Simulation summary

Calculations on P substituting for Si at the coincidence interface of Si-terminated NiSi2(111) with Ti-terminated TiN(111) (substituting for Si 0.7 Å from the interface plane, one solute atom per 0.88 nm², matched at 7:12 surface cells, rotated by 10.9°, TiN strained by -2.8% and -2.8%) with DFT-r2SCAN (remark: not checked against measurements; an idealized interface, with no sites tried inside the TiN) yield a segregation energy from a substitutional site in bulk NiSi2 (negative if bound) of -0.81 eV.
With DFT-r2SCAN, we obtain for B substituting for Si at the coincidence interface of Si-terminated NiSi2(111) with O-terminated α-quartz SiO2(0001) (substituting for Si 0.2 Å from the interface plane, towards the SiO2, one solute atom per 0.88 nm², matched at 7:4 surface cells, rotated by 19.1°, SiO2 strained by 2.4% and 2.4%) (remark: not checked against measurements; an idealized interface, with no sites tried inside the SiO2; the partner has distorted) a segregation energy from a substitutional site in bulk NiSi2 (negative if bound) of -0.81 eV.
Calculations on the Mn_Ni substitution at the CSL Σ5 (310)[001] symmetric tilt boundary in CaF2-structured NiSi2 (Ni substitutional site, 3.5 Å off the boundary plane, 1 solute/0.92 nm²) with DFT-r2SCAN (remark: not checked against measurements) yield a segregation energy from a substitutional site in bulk NiSi2 (negative if bound) of 0.59 eV.
With DFT-r2SCAN, we obtain for the Sb-for-Si substitution at the NiSi2(111)/3C-SiC(111) coincidence-lattice interface with Si/Si terminations (Si replaced by a solute atom 2.5 Å from the interface, coverage one solute per 1.13 nm², 9 and 13 surface cells matched, relative rotation 13.9°, SiC strained 2.9% and 2.9%) (remark: not checked against measurements; an idealized interface, with no sites tried inside the SiC) a segregation energy from a substitutional site in bulk NiSi2 (negative if bound) of -0.19 eV.